## monoclinic CaLaCuTe3(001) surface (P21/m), 9.6 Å film
HSE results
ionization energy: 5.15 eV

## trigonal ZrW2O8 (P-3m1), 2D sheet, 2 layers
HSE12s+SOC results
ionization energy: 10.47 eV

## tetragonal ZrSnO4(100) surface (I-4m2), 9.9 Å film
HISS+SOC results
ionization energy: 8.09 eV

## HfSnPtSe6, sheet
HSE results
ionization energy: 6.27 eV

## monoclinic SnGeSSe (P21/m), 2D sheet, 2 layers
r2SCAN+rVV10 results
ionization energy: 4.95 eV

## monoclinic ordered Zr0.5Ti0.5O2(010) surface (P2/c), 15.4 Å film
GGA-PBEsol results
ionization energy: 7.94 eV

## monoclinic YAgSSe(100) surface (P21), 12.5 Å film
N12-SX results
ionization energy: 5.55 eV

## Ga4SiO8 (C2/m), (001) surface, 22.6 Å film
r²SCAN results
ionization energy: 6.94 eV

## scrutinyite (PbO2), (010) face, 5.9 Å film
GAM results
ionization energy: 7.19 eV

## CsO3 (P21/c), (100) surface, 11.6 Å film
HSE results
ionization energy: 4.23 eV

## hexagonal PbSe(11-20) surface (P63/mmc), 8.4 Å film
sX-LDA results
ionization energy: 4.90 eV

## monoclinic Cs2AuCuSe2(010) surface (C2/m), 5.4 Å film
r²SCAN results
ionization energy: 2.07 eV

## orthorhombic BeSiN2(010) surface, 8.6 Å film
rSCAN results
ionization energy: 6.65 eV

## tetragonal AgCuIn2Te4(100) surface (I-42m), 6.3 Å film
r²SCAN results
ionization energy: 5.15 eV

## orthorhombic ZnSnN2(010) surface (Pna21), 10.1 Å film
LAK results
ionization energy: 5.65 eV

## BaCaAu2As2 (P-3m1), (11-20) surface, 6.7 Å film
HSE results
ionization energy: 3.95 eV

## triclinic C3NH5Br (P-1), 2D sheet, 2 layers
rVV10 results
ionization energy: 6.79 eV

## HfPt2S6 (R-3), sheet, 1 layer
DFT-LDA results
ionization energy: 6.34 eV

## NaAg2Cl3 (I4/mmm), (110) surface, 11.0 Å film
GGA-PBEsol results
ionization energy: 5.33 eV

## orthorhombic Ba3MgGe2(010) surface (Ibam), 7.7 Å film
DFT-LDA results
ionization energy: 1.04 eV

## monoclinic SnGeSSe3 (P21/m), 2D sheet, 1 layer
rVV10 results
ionization energy: 5.99 eV

## Hg2ZnSTe2 (P3m1), (11-20) surface, 8.7 Å film
r²SCAN results
ionization energy: 5.48 eV

## orthorhombic Cs2PdBi2(010) surface (Cmcm), 7.6 Å film
r²SCAN results
ionization energy: 2.46 eV

## monoclinic Pt3Se4Te2 (Cm), 2D sheet, 2 layers
r2SCAN+D3(BJ)-ATM results
remark: doubtful
ionization energy: 4.44 eV